Relaxed structures from a DFT study of interstitial O near the interface of amorphous HfO2 on amorphous InGa3Zn2O8

They can include metastable forms and reference structures, such as a clean host or a free molecule. Learned potentials proposed many of the starting structures, and made any amorphous part.

A periodic cell (Ga30Hf40In10O161Zn20), relaxed in r2SCAN:
261
Lattice="11 0 0 0 11 0 0 0 25.96" pbc="T T T"
O 6.274 8.376 0.014
Ga 0.876 4.817 0.207
O 0.602 1.309 0.359
Ga 1.815 9.352 0.547
O 4.318 0.021 0.643
O 4.746 4.762 0.814
O 0.548 8.027 0.787
O 3.463 8.5 0.921
Zn 4.817 1.924 0.988
O 10.285 5.81 0.962
O 4.47 6.181 0.996
In 9.713 2.406 1.074
O 7.701 9.915 1.349
Zn 7.28 0.803 1.71
O 1.859 5.493 1.698
O 7.168 5.818 1.788
Zn 7.068 7.911 1.776
In 9.794 9.803 1.819
O 1.018 10.366 1.926
Ga 1.413 1.295 2.097
Ga 4.486 9.774 2.068
O 3.172 2.027 2.161
O 6.313 2.497 2.202
Ga 0.517 6.756 2.242
O 0.582 3.013 2.339
O 9.065 7.764 2.329
O 9.33 0.85 2.494
Zn 5.867 4.415 2.508
Ga 8.913 5.606 2.537
O 8.941 3.716 2.569
Zn 2.675 3.853 2.667
In 3.425 6.829 2.745
O 5.758 0.004 2.997
O 5.231 8.112 2.959
O 1.644 7.887 3.176
O 3.314 10.175 3.445
O 4.222 4.873 3.505
O 10.617 5.787 3.569
Zn 4.059 1.002 3.675
Zn 7.732 2.741 3.705
Ga 1.487 9.696 3.744
Ga 0.145 4.027 3.846
O 10.345 9.648 3.988
O 1.19 0.772 4.063
O 8.203 6.075 4.309
Ga 6.786 10.681 4.449
In 10.116 0.782 4.518
In 9.173 7.924 4.484
O 1.862 4.095 4.583
O 7.249 8.943 4.724
Ga 5.64 7.985 4.752
O 8.039 1.016 4.947
O 6.565 3.63 4.946
O 10.187 2.962 5.022
O 3.242 6.762 4.979
Ga 3.367 4.941 5.237
O 3.745 1.935 5.271
Ga 7.203 5.213 5.531
O 1.641 9.35 5.614
O 5.864 6.457 5.688
O 5.914 0.207 5.981
In 1.941 1.264 6.006
Zn 5.122 2.907 6.123
Ga 2.735 8.018 6.154
O 4.579 8.68 6.297
O 9.78 7.887 6.47
O 10.832 0.332 6.563
Zn 0.036 9.323 6.705
Ga 7.473 1.073 6.796
Ga 10.455 3.39 6.79
O 4.102 4.482 6.876
Ga 4.747 10.367 7.096
O 1.08 2.667 7.299
O 10.524 5.132 7.314
O 7.919 5.183 7.252
O 3.05 0.019 7.403
Zn 5.628 7.19 7.415
O 6.339 2.33 7.539
O 9.11 2.303 7.579
Ga 9.116 6.606 7.615
O 2.016 7.464 7.757
O 8.342 10.731 7.788
Ga 9.951 0.617 8.224
O 7.394 7.632 8.211
Zn 0.914 5.895 8.295
O 5.789 10.4 8.597
In 7.706 3.599 8.665
O 0.39 9.837 8.676
Ga 4.202 4.636 8.8
O 4.54 6.636 8.893
Ga 7.446 9.401 8.851
Ga 2.209 10.33 8.902
Zn 1.762 2.643 9.023
Zn 5.46 1.527 9.156
O 3.772 2.837 9.163
O 10.196 6.902 9.212
Ga 2.85 7.381 9.475
O 6.015 4.602 9.596
O 2.366 5.452 9.605
O 3.471 9.169 9.585
O 1.951 0.768 9.975
Ga 10.717 8.694 10.023
O 9.913 1.001 10.053
O 7.18 2.025 10.055
O 8.94 9.32 10.129
In 6.32 6.629 10.193
O 8.86 4.156 10.434
O 6.423 8.821 10.477
O 1.335 7.837 10.611
Ga 9.553 5.867 10.676
Ga 4.871 9.882 10.686
O 4.856 0.703 10.78
O 1.117 3.134 10.754
Ga 8.299 0.915 11.008
Zn 0.497 0.446 11.156
In 3.321 1.983 11.213
O 8.143 6.85 11.184
Ga 1.834 4.788 11.42
Zn 7.19 3.455 11.517
O 3.539 4.018 11.682
O 10.971 5.322 11.686
Ga 7.949 8.791 11.691
O 5.061 6.691 11.861
O 0.08 9.604 11.861
In 10.248 3.137 12.007
O 7.689 10.664 12.209
O 4.526 9.377 12.401
O 8.319 2.098 12.488
Ga 4.72 5.068 12.523
Ga 1.13 8.039 12.502
O 10.951 1.289 12.821
O 2.105 6.32 12.824
O 2.783 0.924 12.919
O 6.231 4.132 12.953
Zn 5.686 8.053 13.201
O 1.28 3.721 13.318
O 10.58 7.406 13.405
O 7.59 8.227 13.384
Zn 10.354 10.403 13.468
Zn 3.45 10.216 13.64
O 9.701 4.189 13.802
Hf 0.24 5.517 13.869
Hf 7.397 0.794 14.081
Hf 1.536 1.938 14.094
O 2.1 8.617 14.062
O 4.296 5.238 14.371
Zn 8.909 7.434 14.546
O 5.709 2.019 14.682
Hf 3.169 6.915 14.712
O 8.909 10.668 14.734
Hf 5.75 4.013 15.022
O 4.905 7.94 14.972
O 0.525 10.803 15.05
O 8.443 2.127 15.329
O 6.111 10.607 15.263
O 1.65 5.659 15.366
O 3.002 2.431 15.486
O 3.295 10.567 15.534
O 7.335 5.059 15.572
O 10.062 5.947 15.609
O 0.358 2.215 15.738
Hf 9.136 4.072 15.803
Hf 9.923 0.845 16.104
Hf 4.585 0.99 16.099
Hf 1.55 9.455 16.147
O 7.931 7.869 16.166
Hf 6.151 8.858 16.431
O 2.68 7.662 16.601
O 10.978 8.107 16.7
O 5.402 3.932 17.003
Hf 1.812 2.992 17.141
O 10.949 4.122 17.06
Hf 0.679 6.208 17.086
O 5.456 7.175 17.541
O 10.108 10.378 17.497
O 5.93 1.186 17.597
O 8.427 4.269 17.707
Hf 9.124 8.486 17.745
Hf 6.844 5.633 17.786
O 9.496 1.829 17.878
O 3.482 1.869 17.873
O 4.934 9.696 17.941
O 7.483 9.698 17.898
O 2.142 10.08 17.886
O 2.178 4.825 18.012
Hf 3.664 8.078 18.432
O 1.026 1.767 18.533
O 8.221 6.842 18.683
Hf 5.27 2.84 18.772
Hf 10.036 3.646 18.895
O 10.735 5.762 18.905
O 1.636 7.502 18.985
Hf 6.392 10.929 19.216
Hf 10.045 0.409 19.251
Hf 2.646 0.496 19.301
O 6.064 4.773 19.401
O 10.115 8.425 19.55
O 3.829 6.474 19.688
O 6.908 2.088 19.764
Hf 1.769 5.609 19.926
O 4.61 0.922 19.976
O 3.224 9.415 20.093
O 8.343 10.789 20.129
O 0.749 10.771 20.163
O 0.711 3.89 20.308
O 8.837 4.522 20.26
O 4.155 3.443 20.372
O 9.83 2.079 20.456
Hf 9.446 6.49 20.454
Hf 0.952 8.757 20.521
O 6.122 9.726 20.938
O 2.331 1.604 21.104
Hf 4.745 5.309 21.155
Hf 7.61 3.228 21.272
O 0.399 6.768 21.273
O 8.017 7.652 21.326
Hf 0.527 2.291 21.531
O 2.651 5.564 21.749
Hf 8.084 9.597 21.812
Hf 4.2 1.983 21.934
Hf 4.342 9.035 21.855
O 10.25 9.444 21.929
O 6.634 4.879 21.981
O 5.27 7.154 22.067
O 2.267 8.405 22.154
O 6.229 2.085 22.444
O 9.129 5.711 22.48
O 4.191 10.957 22.494
O 4.263 3.921 22.818
O 8.69 2.806 22.931
Hf 7.231 6.634 22.977
O 0.433 3.469 23.123
Hf 1.62 6.723 23.086
O 0.401 0.91 23.207
O 7.234 8.648 23.522
O 8.655 10.741 23.485
Hf 10.648 10.125 23.737
Hf 9.604 4.376 23.911
O 3.127 1.727 23.971
O 0.301 8.17 23.956
O 4.241 8.959 23.992
Hf 7.114 2.098 24.352
O 3.099 6.3 24.433
O 0.3 5.764 24.523
Hf 3.917 10.903 24.546
O 6.076 0.227 24.619
Hf 1.23 2.163 24.643
O 5.734 5.914 24.554
Hf 4.132 4.365 24.709
O 8.46 6.439 24.779
O 1.919 10.297 24.947
O 7.99 3.835 25.09
Hf 7.496 9.921 25.17
O 5.4 2.82 25.262
Hf 4.598 7.502 25.297
O 2.296 3.797 25.429
Hf 10.171 7.32 25.396
O 10.65 3.483 25.529
O 9.595 9.378 25.506
O 8.206 1.188 25.872
Zn 7.115 5.34 25.896

A periodic cell (Ga30Hf40In10O161Zn20), relaxed in r2SCAN:
261
Lattice="11 0 0 0 11 0 0 0 25.96" pbc="T T T"
O 6.251 8.323 0.003
Ga 0.887 4.807 0.222
O 0.58 1.307 0.391
O 4.698 5.335 0.515
Ga 1.618 9.524 0.501
O 4.337 0.088 0.669
O 0.553 8.067 0.786
O 3.418 8.921 0.823
O 3.389 7.463 0.855
Zn 4.768 1.957 0.974
O 10.3 5.843 0.968
In 9.678 2.441 1.067
O 7.621 9.931 1.346
Zn 7.239 0.859 1.69
O 1.836 5.472 1.739
O 7.178 5.883 1.702
Zn 7.057 7.94 1.762
In 9.705 9.845 1.857
O 0.936 10.416 1.978
Ga 1.363 1.336 2.138
O 6.233 2.637 2.137
Zn 5.675 4.565 2.066
O 3.132 2.052 2.179
Ga 0.528 6.794 2.239
Ga 4.52 9.905 2.161
O 9.047 7.803 2.335
O 0.522 3.035 2.363
O 9.26 0.887 2.498
Ga 8.892 5.649 2.512
O 8.912 3.762 2.562
Zn 2.611 3.854 2.683
In 3.404 6.76 2.853
O 5.16 8.152 2.947
O 5.769 0.126 3.034
O 1.659 7.93 3.173
O 4.222 4.88 3.441
O 3.3 10.267 3.494
Zn 7.56 2.908 3.621
O 10.594 5.848 3.573
Zn 4.028 1.103 3.723
Ga 1.468 9.726 3.763
Ga 0.098 4.078 3.857
O 10.302 9.687 4.014
O 1.157 0.806 4.09
O 8.157 6.097 4.283
In 10.075 0.843 4.522
In 9.164 7.93 4.488
Ga 6.793 10.733 4.481
O 1.836 4.124 4.568
Ga 5.634 8.021 4.741
O 7.227 8.979 4.686
O 8.028 1.045 4.979
O 10.178 3.006 5.042
O 3.197 6.715 5.024
O 6.595 3.594 5.089
O 3.69 2.049 5.299
Ga 3.359 4.891 5.256
Ga 7.185 5.231 5.533
O 1.617 9.346 5.619
O 5.845 6.483 5.664
O 5.877 0.253 5.988
In 1.906 1.292 6.031
Zn 5.113 2.907 6.198
Ga 2.713 8.017 6.164
O 4.556 8.696 6.276
O 9.754 7.912 6.475
O 10.822 0.369 6.575
Zn 0.005 9.358 6.7
Ga 7.472 1.118 6.807
Ga 10.434 3.424 6.809
O 4.104 4.507 6.899
Ga 4.731 10.377 7.096
O 1.068 2.715 7.312
O 7.899 5.219 7.262
O 10.509 5.167 7.321
O 3.031 0.032 7.392
Zn 5.613 7.193 7.403
O 6.327 2.331 7.595
O 9.096 2.331 7.598
Ga 9.099 6.633 7.628
O 2.002 7.483 7.769
O 8.327 10.761 7.798
Ga 9.94 0.64 8.237
O 7.376 7.659 8.205
Zn 0.902 5.916 8.309
O 5.771 10.405 8.595
In 7.691 3.628 8.681
O 0.376 9.854 8.674
Ga 4.188 4.653 8.825
O 4.534 6.661 8.892
Ga 7.433 9.424 8.851
Ga 2.195 10.344 8.896
Zn 1.756 2.66 9.031
Zn 5.467 1.525 9.185
O 3.764 2.847 9.166
O 10.188 6.925 9.22
Ga 2.847 7.4 9.479
O 6 4.625 9.603
O 2.366 5.465 9.607
O 3.461 9.19 9.578
O 1.947 0.782 9.971
Ga 10.71 8.712 10.025
O 9.919 1.023 10.065
O 7.183 2.045 10.08
O 8.932 9.344 10.126
In 6.317 6.652 10.187
O 8.86 4.172 10.438
O 6.418 8.84 10.479
O 1.333 7.852 10.606
Ga 9.552 5.882 10.684
Ga 4.859 9.89 10.687
O 4.853 0.709 10.796
O 1.127 3.145 10.768
Ga 8.304 0.926 11.017
Zn 0.504 0.457 11.165
In 3.32 1.998 11.21
O 8.139 6.868 11.177
Ga 1.843 4.806 11.427
Zn 7.211 3.464 11.54
O 3.549 4.033 11.674
O 10.973 5.331 11.681
Ga 7.947 8.809 11.687
O 5.062 6.704 11.857
O 0.076 9.616 11.854
In 10.261 3.141 12.006
O 7.686 10.678 12.214
O 4.511 9.373 12.396
O 8.341 2.103 12.499
Ga 4.734 5.079 12.516
Ga 1.135 8.053 12.496
O 10.972 1.298 12.835
O 2.107 6.331 12.809
O 2.797 0.935 12.918
O 6.239 4.143 12.959
Zn 5.69 8.065 13.196
O 1.293 3.737 13.324
O 10.582 7.419 13.392
O 7.592 8.241 13.377
Zn 10.362 10.405 13.471
Zn 3.454 10.225 13.642
O 9.709 4.196 13.791
Hf 0.242 5.53 13.861
Hf 7.412 0.799 14.085
Hf 1.563 1.957 14.094
O 2.108 8.625 14.052
O 4.293 5.247 14.359
Zn 8.922 7.462 14.533
O 5.73 2.022 14.675
Hf 3.178 6.929 14.7
O 8.914 10.663 14.739
Hf 5.731 4.014 15.023
O 4.915 7.949 14.966
O 0.518 10.768 15.05
O 8.475 2.129 15.33
O 1.657 5.677 15.347
O 6.118 10.61 15.262
O 3.041 2.458 15.478
O 3.298 10.584 15.532
O 7.321 5.062 15.571
O 10.065 5.956 15.598
O 0.419 2.162 15.761
Hf 9.126 4.087 15.787
Hf 9.941 0.835 16.108
Hf 4.601 0.996 16.095
O 7.949 7.886 16.148
Hf 1.564 9.456 16.155
Hf 6.165 8.859 16.426
O 2.702 7.669 16.592
O 10.993 8.105 16.691
O 5.4 3.906 16.996
O 10.957 4.11 17.023
Hf 1.835 2.981 17.143
Hf 0.686 6.204 17.066
O 5.476 7.164 17.527
O 10.122 10.375 17.506
O 5.94 1.173 17.597
O 8.437 4.252 17.692
Hf 9.139 8.486 17.734
Hf 6.854 5.619 17.78
O 9.515 1.816 17.884
O 3.491 1.852 17.872
O 4.949 9.679 17.944
O 7.495 9.692 17.897
O 2.143 10.1 17.89
O 2.188 4.817 17.988
Hf 3.69 8.053 18.429
O 1.038 1.79 18.568
O 8.243 6.831 18.654
Hf 5.283 2.826 18.775
Hf 10.061 3.631 18.873
O 10.754 5.75 18.877
O 1.657 7.497 18.964
Hf 6.4 10.918 19.214
Hf 10.063 0.405 19.264
Hf 2.659 0.494 19.316
O 6.057 4.76 19.375
O 10.148 8.416 19.528
O 3.838 6.439 19.665
O 6.923 2.069 19.76
Hf 1.793 5.604 19.9
O 4.621 0.903 19.984
O 3.237 9.394 20.089
O 8.355 10.783 20.123
O 8.85 4.508 20.222
O 0.77 10.765 20.171
O 0.717 3.899 20.305
O 4.171 3.413 20.377
Hf 9.477 6.476 20.417
O 9.836 2.08 20.47
Hf 0.98 8.746 20.5
O 6.133 9.726 20.944
O 2.35 1.595 21.14
Hf 4.762 5.277 21.16
O 0.423 6.766 21.247
Hf 7.667 3.191 21.259
O 8.058 7.659 21.273
Hf 0.551 2.312 21.535
O 2.66 5.537 21.717
Hf 8.082 9.591 21.8
O 6.681 4.846 21.915
Hf 4.354 9 21.857
O 10.246 9.451 21.915
Hf 4.229 1.975 21.959
O 5.308 7.147 21.991
O 2.286 8.385 22.145
O 6.268 2.059 22.447
O 9.185 5.68 22.43
O 4.199 10.923 22.526
O 4.296 3.907 22.818
O 8.725 2.805 22.948
Hf 7.292 6.6 22.902
O 0.494 3.469 23.146
Hf 1.639 6.697 23.058
O 0.367 0.926 23.198
O 7.268 8.61 23.512
O 8.633 10.744 23.486
Hf 10.627 10.135 23.712
Hf 9.644 4.38 23.914
O 0.318 8.182 23.948
O 3.183 1.708 24.029
O 4.255 8.864 24.005
O 5.886 5.891 24.342
O 3.153 6.198 24.303
Hf 7.147 2.091 24.351
O 0.35 5.768 24.543
O 6.072 0.205 24.621
Hf 3.951 10.821 24.559
Hf 1.256 2.104 24.66
O 8.542 6.395 24.719
Hf 4.113 4.29 24.762
O 1.845 10.395 24.892
O 8.049 3.809 25.123
Hf 4.697 7.283 25.213
Hf 7.477 9.883 25.156
O 5.461 2.836 25.292
Hf 10.198 7.331 25.383
O 10.677 3.478 25.533
O 2.307 3.732 25.515
O 9.58 9.381 25.517
Zn 7.14 5.358 25.807
O 8.198 1.18 25.888

A periodic cell (Ga30Hf40In10O161Zn20), relaxed in r2SCAN:
261
Lattice="11 0 0 0 11 0 0 0 25.96" pbc="T T T"
Ga 0.764 4.779 0.114
O 0.68 1.332 0.376
Ga 1.795 9.385 0.537
O 4.292 10.965 0.656
O 4.47 5.746 0.774
O 0.443 8.16 0.776
O 10.258 5.813 0.863
Zn 4.799 1.849 0.99
O 3.386 8.438 0.952
In 9.707 2.354 1.111
O 7.78 9.711 1.3
O 1.8 5.868 1.524
Zn 7.32 0.624 1.68
O 7.234 5.967 1.687
Zn 7.018 7.928 1.711
In 9.862 9.759 1.832
O 1.539 4.442 1.919
Zn 5.66 4.698 2.012
O 1.073 10.364 1.975
Ga 1.435 1.232 2.124
Ga 4.505 9.732 2.055
O 3.175 1.892 2.229
O 5.973 2.779 2.208
Ga 0.271 6.942 2.292
O 9.212 0.737 2.436
O 8.722 3.685 2.428
O 9.387 7.712 2.443
Ga 8.902 5.531 2.575
In 3.399 6.839 2.607
O 0.245 2.545 2.676
O 5.863 0.037 2.933
O 5.233 8.059 2.873
Zn 3.057 3.558 3.103
O 1.582 7.889 3.213
Zn 7.39 2.885 3.545
O 4.286 5.014 3.482
O 10.615 5.656 3.503
O 3.42 10.059 3.52
Zn 4.095 0.871 3.775
Ga 0.345 4.02 3.831
Ga 1.509 9.686 3.822
O 10.313 9.729 4.053
O 1.291 0.657 4.166
O 8.187 6.093 4.289
In 10.163 0.951 4.405
In 9.101 7.996 4.537
Ga 6.845 10.684 4.454
O 2 4.204 4.685
Ga 5.488 7.934 4.728
O 7.141 8.906 4.675
O 8.081 1.016 4.93
O 3.412 6.955 4.923
O 10.3 3.047 5.058
O 6.64 3.572 5.132
O 3.721 2.019 5.211
Ga 3.51 5.142 5.281
Ga 7.232 5.218 5.549
O 5.872 6.446 5.705
O 1.642 9.346 5.682
O 5.898 0.268 5.928
In 1.94 1.297 6.064
Zn 5.089 2.92 6.175
Ga 2.776 8.072 6.213
O 4.615 8.713 6.36
O 9.769 7.932 6.489
O 10.846 0.414 6.585
Ga 7.502 1.161 6.741
Zn 10.982 9.421 6.675
Ga 10.481 3.452 6.814
O 4.128 4.543 6.907
Ga 4.795 10.413 7.101
O 1.109 2.734 7.337
O 7.933 5.237 7.282
O 3.096 0.069 7.412
O 10.54 5.185 7.362
Zn 5.689 7.23 7.426
O 6.329 2.332 7.571
O 9.107 2.372 7.574
Ga 9.143 6.643 7.646
O 2.086 7.411 7.769
O 8.34 10.796 7.77
Ga 9.94 0.696 8.209
O 7.43 7.68 8.226
Zn 0.952 5.897 8.339
O 5.818 10.437 8.607
In 7.703 3.633 8.67
O 0.435 9.831 8.668
Ga 4.226 4.669 8.839
Ga 7.476 9.454 8.848
O 4.584 6.663 8.907
Ga 2.232 10.352 8.893
Zn 1.791 2.671 9.051
Zn 5.492 1.531 9.179
O 3.799 2.863 9.177
O 10.223 6.939 9.242
Ga 2.893 7.399 9.498
O 6.035 4.624 9.639
O 2.41 5.465 9.645
O 3.499 9.194 9.571
O 1.98 0.783 9.981
O 9.934 1.037 10.047
Ga 10.745 8.719 10.017
O 7.204 2.055 10.067
O 8.96 9.365 10.126
In 6.348 6.66 10.203
O 8.876 4.182 10.442
O 6.44 8.847 10.48
O 1.373 7.854 10.618
Ga 9.573 5.888 10.689
Ga 4.886 9.898 10.689
O 4.891 0.717 10.808
O 1.138 3.147 10.779
Ga 8.32 0.935 11.005
Zn 0.514 0.459 11.146
In 3.349 1.99 11.222
O 8.168 6.88 11.193
Ga 1.86 4.796 11.45
Zn 7.211 3.479 11.525
O 3.56 4.015 11.714
O 10.986 5.332 11.697
Ga 7.967 8.82 11.683
O 5.074 6.699 11.865
O 0.09 9.613 11.852
In 10.26 3.147 12.003
O 7.698 10.687 12.202
O 4.516 9.376 12.394
O 8.337 2.109 12.492
Ga 4.753 5.074 12.525
Ga 1.14 8.045 12.499
O 10.967 1.296 12.817
O 2.113 6.322 12.832
O 2.798 0.929 12.923
O 6.259 4.143 12.975
Zn 5.694 8.068 13.192
O 1.288 3.732 13.334
O 10.588 7.415 13.407
O 7.595 8.258 13.376
Zn 10.353 10.412 13.451
Zn 3.448 10.215 13.638
O 9.704 4.189 13.807
Hf 0.236 5.521 13.874
Hf 7.398 0.804 14.067
Hf 1.55 1.945 14.088
O 2.104 8.616 14.061
O 4.296 5.235 14.371
Zn 8.916 7.458 14.527
O 5.706 2.015 14.675
Hf 3.169 6.909 14.706
O 8.903 10.669 14.717
Hf 5.733 4.004 15.031
O 4.906 7.935 14.959
O 0.512 10.779 15.038
O 6.106 10.606 15.25
O 8.447 2.129 15.322
O 1.646 5.659 15.367
O 3.017 2.436 15.486
O 3.281 10.569 15.531
O 7.316 5.054 15.592
O 10.054 5.945 15.613
O 0.384 2.182 15.743
Hf 9.12 4.076 15.803
Hf 9.923 0.836 16.087
Hf 4.585 0.979 16.091
O 7.926 7.858 16.144
Hf 1.543 9.444 16.136
Hf 6.146 8.851 16.407
O 2.684 7.659 16.593
O 10.974 8.096 16.689
O 5.386 3.928 17.013
O 10.937 4.103 17.049
Hf 1.808 2.971 17.14
Hf 0.666 6.195 17.078
O 5.456 7.172 17.54
O 10.094 10.363 17.475
O 5.933 1.194 17.586
O 8.416 4.254 17.72
Hf 9.111 8.471 17.721
Hf 6.825 5.613 17.786
O 9.497 1.816 17.862
O 3.476 1.85 17.872
O 4.918 9.701 17.904
O 7.473 9.68 17.875
O 2.119 10.062 17.886
O 2.166 4.805 18.003
Hf 3.662 8.065 18.421
O 1.026 1.752 18.544
O 8.212 6.826 18.675
Hf 5.254 2.821 18.779
Hf 10.028 3.627 18.89
O 10.721 5.742 18.898
O 1.625 7.486 18.966
Hf 10.039 0.392 19.228
Hf 6.375 10.912 19.185
Hf 2.657 0.468 19.294
O 6.054 4.748 19.407
O 10.105 8.411 19.523
O 3.811 6.439 19.658
O 6.891 2.079 19.776
Hf 1.752 5.593 19.905
O 4.611 0.908 19.967
O 3.232 9.403 20.074
O 8.325 10.786 20.089
O 0.742 10.77 20.169
O 0.713 3.864 20.299
O 8.846 4.505 20.288
O 9.832 2.055 20.429
O 4.159 3.413 20.409
Hf 9.427 6.483 20.443
Hf 0.936 8.747 20.487
O 6.097 9.701 20.875
O 2.353 1.556 21.11
Hf 4.716 5.296 21.15
Hf 7.57 3.232 21.264
O 0.371 6.756 21.253
O 8.014 7.651 21.315
Hf 0.543 2.231 21.481
O 2.632 5.551 21.723
Hf 8.047 9.605 21.762
Hf 4.338 9.006 21.853
O 10.219 9.424 21.89
Hf 4.19 1.975 21.974
O 6.604 4.877 21.972
O 5.251 7.141 22.006
O 2.256 8.396 22.104
O 6.196 2.108 22.492
O 9.075 5.708 22.534
O 4.231 10.927 22.502
O 8.674 2.724 22.891
O 4.223 3.943 22.876
Hf 1.602 6.723 23.046
Hf 7.176 6.659 22.955
O 0.463 3.412 23.076
O 0.403 0.892 23.195
O 7.06 8.721 23.415
O 8.616 10.73 23.434
Hf 10.619 10.117 23.686
Hf 9.659 4.265 23.786
O 0.337 8.185 23.928
O 3.174 1.683 23.986
O 4.189 8.879 24.001
Hf 7.064 2.164 24.387
O 0.235 5.742 24.428
O 3.06 6.319 24.387
O 5.75 5.946 24.491
Hf 3.939 10.825 24.535
Hf 1.276 2.115 24.63
O 6.071 0.261 24.674
Hf 4.112 4.442 24.75
O 8.341 6.812 24.78
O 1.926 10.32 24.946
O 7.981 3.954 24.95
Hf 7.474 9.853 25.084
O 2.26 3.838 25.342
Hf 10.173 7.335 25.333
O 5.395 2.958 25.366
Hf 4.536 7.411 25.378
O 9.581 9.424 25.416
O 10.596 3.399 25.484
Zn 7.245 5.493 25.788
O 8.121 1.26 25.933
O 6.124 8.456 25.949
